Computed values

O6Se2SrZn in No. 14 by r²SCAN => mean Bader basin volume (Sr) 17.0 Å³, mean Bader basin volume (Zn) 10.3 Å³, mean Bader basin volume (Se) 17.7 Å³, mean Bader basin volume (O) 15.7 Å³
In4Pd2Tb5 in No. 55 by r²SCAN => formation energy -0.81 eV per atom
NiPdZnZr in No. 216 by r²SCAN => reflectance (450 nm) 43 %, reflectance (550 nm) 46 %, reflectance (633 nm) 39 %, reflectance (650 nm) 38 %
C8H10Cu2I3NO2 in No. 2 by r2SCAN+rVV10 => distance to the next valence band 0.35 eV
Ag5Mg3 in No. 123 by r²SCAN => reflectance (450 nm) 64 %, reflectance (550 nm) 81 %, reflectance (633 nm) 87 %, reflectance (650 nm) 88 %
Sc4IrGa3 in Pmm2 by r²SCAN => interband ε2 (3 eV) 13, interband ε2 (5 eV) 9.2
Br2Cl4Cs2W in No. 139 by r2SCAN+U+rVV10 => electrons per atom (filled shells, Cs 5p) 6.0, band centre from the valence band top (filled shells, Cs 5p) -6.78 eV, electrons per atom (filled shells, W 5d) 4.2, electrons per atom (filled shells, Br 4p) 5.5, band centre from the valence band top (filled shells, Br 4p) -1.56 eV, electrons per atom (filled shells, Cl 3p) 5.5
Mg2RhSi in No. 194 by r²SCAN => states at the Fermi level per eV per atom of its element (Rh 4d) 0.23, states at the Fermi level per eV per atom of its element (Si 3p) 0.31